Calculated properties

| Compound | System | Functional | Remark | ΔH(298 K) of reaction [eV] |
|---|---|---|---|---|
| reaction Ru(cod)(CO)3(g) + 19/2 O2(g) → Ru(s) + 11 CO2(g) + 6 H2(g) | cod: 1,5-cyclooctadiene | ωB97M-V with measured sublimation enthalpies | this method missed its lab check | -40.35 |
| reaction MoO2Br2(g) + 4 BH3(g) → Mo(s) + 2 BH2Br(g) + 2 BH2OH(g) + H2(g) | - | ωB97M(2) with measured sublimation enthalpies | the same calculation in ωB97M-V missed its lab check | -4.35 |
| reaction Rh(C2H4)2(acac)(g) → Rh(s) + 2 C2H4(g) + 3/2 C2H2(g) + 2 CO(g) + 2 H2(g) | acac: acetylacetonate | CCSD(T) with measured sublimation enthalpies | - | 4.93 |
| reaction NiCp(NO)(g) + 2 SiH3CH3(g) → NiSi2(s) + CpH(g) + HCHO(g) + 3/2 H2(g) + CH3(g) + NH3(g) | - | ωB97M-V with measured sublimation enthalpies and rev-vdW-DF2's formation energy of the solid | this method missed its lab check | -1.78 |
| reaction Ir(EtCp)(chd)(g) + 35/2 H2(g) → Ir(s) + 13 CH4(g) | chd: 1,3-cyclohexadiene | ωB97M(2) with measured sublimation enthalpies | the same calculation in ωB97M-V missed its lab check | -11.86 |
| reaction CoCp(CO)2(g) + 5/2 H2(g) → Co(s) + CH3CHCH2(g) + C2H4(g) + 2 CO(g) | - | ωB97M-V with measured sublimation enthalpies | this method missed its lab check | -0.84 |
| the reaction MoBr4(g) + 2 Si2H6(g) → MoSi2(s) + 2 SiBr2(g) + 6 H2(g) | - | CCSD(T) with measured sublimation enthalpies and rev-vdW-DF2's formation energy of the solid | - | -2.51 |